DFT results

1. AlBN$_{2}$ in P$\bar{4}$m2, -1% biaxial strain in the (001) plane: DD-r2SCANH theoretical lowest direct band-gap energy E$_{dir}$ 5.336 eV
2. Zn$_{3}$Mg$_{4}$O$_{7}$ in I4/mmm: DFT-PBEsol volume per atom 10 Å³ per atom
3. rhombohedral In$_{2}$ZnS$_{4}$ in R3m, +1.5% biaxial strain in the (0001) plane: DFT (LDA) (remark: without LO-TO splitting) highest Γ-point phonon frequency 360 cm^-1
4. Ga$_{3}$AgBa in I$\bar{4}$m2: AM05 electronic DOS in a window of about ±0.2 eV centered on the Fermi energy 0.445 states/eV per atom
5. Co$_{5}$Ta in Cmmm, on the lattice of TaRh5: DFT-PBEsol lowest optical phonon frequency at Γ (imaginary shown as negative) 79.96 cm^-1
6. K$_{3}$CsCl$_{4}$ in Cmmm, +1.5% biaxial strain in the (010) plane: DFT-r2SCAN volume per atom 35 Å³ per atom
7. GaPtSc in P$\bar{6}$m2: DFT-PBEsol bulk resistivity × MFP, directional mean 11.68 10⁻¹⁶ Ω m², resistivity–mean free path product in the basal plane 18.08 10⁻¹⁶ Ω m², c-axis resistivity scaling figure of merit (ρ$_{0λ}$) 6.839 10⁻¹⁶ Ω m², Poisson's ratio (Voigt–Reuss–Hill average) 0.327, longitudinal wave speed c$_{L}$ in a polycrystal 4.358 km/s, speed of sound (shear waves, polycrystal) 2.209 km/s
8. Au$_{8}$La$_{2}$SrBa in Immm: BEEF-vdW formation enthalpy -0.8 eV per atom
9. Cu$_{2}$Pd in I4/mmm: DFT (LDA) theoretical energy band gap 0.0 eV
10. Hg$_{4}$MgSe$_{2}$Te$_{3}$ in I$\bar{4}$m2: DFT-HSE06 volume per atom 32 Å³ per atom
11. HgLi$_{2}$SiSe$_{4}$ in I$\bar{4}$: DFT (LDA) volume per atom 23 Å³ per atom
12. CdRuCaH$_{6}$ in Cm: DFT-r2SCAN lowest optical phonon frequency at Γ (imaginary shown as negative) 83.72 cm^-1, ε$_{∞}$ (isotropic average) 5.405, n$_{avg}$ (long-wavelength limit, mean over directions) 2.325